With SevenNet-l3i5 (machine-learned potential), we obtain for the (100) surface plane of HfAsP [P4/nmm, no. 129] (3.6 Å film) a surface energy of 0.99 J/m2.
Calculations on the (010) surface plane of Cd₄SSe₃ [C2/m, no. 12] (7.9 Å film) with LDA (remark: doubtful: it includes the strain energy of another functional's geometry) yield a surface energy of 0.71 J/m2.
With HSE06, we obtain for the (100) surface plane of CuBiO₃ [Pnma, no. 62] (9.9 Å film) (remark: doubtful: it includes the strain energy of another functional's geometry) a surface energy of 0.41 J/m2.
With r²SCAN, we obtain for the (101̄0) surface plane of Rh₂NiZn₃ [P3̄m1, no. 164] (10.8 Å film) a surface energy of 2.11 J/m2.
Calculations on the (001) surface of Pd13Sn2 [P-1] (15.4 Å film) with PET-OMat-S (machine-learned potential) yield a surface energy of 1.46 J/m2.
Calculations on the (112̄0) surface plane of Pb₄SnS₅ [R3̄m, no. 166] (6.2 Å film) with PET-OMat-S (machine-learned potential) yield a surface energy of 0.44 J/m2.
Calculations on the (0001) surface plane of Sc₄Co₂Au [R3̄m, no. 166] (14.2 Å film) with MS-B86bl (remark: doubtful: it includes the strain energy of another functional's geometry) yield a surface energy of 1.15 J/m2.
With r2SCAN+SOC, we obtain for the (001) surface plane of zirconium(IV) sulfide [Fd3̄m, no. 227] (7.7 Å film) (remark: doubtful: it includes the strain energy of another functional's geometry) a surface energy of 0.56 J/m2.
Calculations on the (112̄0) surface plane of WCo [R3̄m, no. 166] (5.4 Å film) with GGA-PBEsol yield a surface energy of 2.81 J/m2.
With WC, we obtain for the (100) surface plane of Rh₈In [I4/mmm, no. 139] (8.1 Å film) (remark: doubtful: it includes the strain energy of another functional's geometry) a surface energy of 2.58 J/m2.
Calculations on the (010) surface plane of Pd₃Ge [Pnma, no. 62] (7.8 Å film) with HSE06 (remark: doubtful: it includes the strain energy of another functional's geometry) yield a surface energy of 1.50 J/m2.
With GGA-PBEsol, we obtain for the (010) surface of Ca3Rh [Pnma] (9.3 Å film) a surface energy of 0.56 J/m2.
With PET-OMat-S (machine-learned potential), we obtain for the (10-10) surface of NiIn6Bi2 [P-62m] (20.6 Å film) (remark: doubtful: the cells may differ in a second way, such as a distortion that only some of them made, so their differences needn't come from the stated change) a surface energy of 0.31 J/m2.
With LDA, we obtain for the (010) surface plane of Ag₂GeSiS₄ [Pmn2₁, no. 31] (12.8 Å film) (remark: doubtful: it includes the strain energy of another functional's geometry) a surface energy of 0.31 J/m2.
Calculations on the (112̄0) surface plane of SrRhAs [P6₃/mmc, no. 194] (6.2 Å film) with r2SCAN+SOC (remark: doubtful: it includes the strain energy of another functional's geometry) yield a surface energy of 1.03 J/m2.
Calculations on the (110) surface plane of Hf₅NbRu₄ [P4/mmm, no. 123] (9.1 Å film) with PET-OMAD-S (machine-learned potential) yield a surface energy of 2.13 J/m2.
Calculations on the (101̄0) surface plane of InSbTe₂ [R3̄m, no. 166] (5.1 Å film) with MACE-MPA-0 (machine-learned potential) yield a surface energy of 0.18 J/m2.
With GGA-PBEsol, we obtain for the (010) surface plane of In₃SbS₆ [P2₁/m, no. 11] (3.8 Å film) a surface energy of 0.29 J/m2.
With SCAN+rVV10, we obtain for the (101̄1) surface plane of IrRh₂In₄ [R3̄m, no. 166] (3.8 Å film) (remark: doubtful: it includes the strain energy of another functional's geometry) a surface energy of 1.43 J/m2.
Calculations on the (001) surface plane of lanthanum titanium trioxide [C2/m, no. 12] (11.7 Å film) with HSE06 (remark: doubtful: it includes the strain energy of another functional's geometry) yield a surface energy of 1.45 J/m2.
With HSE06, we obtain for the (100) surface plane of Lu₂Au₂Sn [P4₂/mnm, no. 136] (11.6 Å film) (remark: doubtful: it includes the strain energy of another functional's geometry) a surface energy of 1.32 J/m2.
With LDA (VWN), we obtain for the (110) surface plane of La₃AuZn₂ [P4/mmm, no. 123] (10.5 Å film) (remark: doubtful: it includes the strain energy of another functional's geometry) a surface energy of 0.95 J/m2.
With r2SCAN+SOC, we obtain for the (110) surface plane of LaHfRh₂ [P4/mmm, no. 123] (9.2 Å film) a surface energy of 1.13 J/m2.
With r2SCAN+SOC, we obtain for the (100) surface plane of TiTa₂NbC₄ [I4̄m2, no. 119] (6.6 Å film) (remark: doubtful: it includes the strain energy of another functional's geometry) a surface energy of 1.64 J/m2.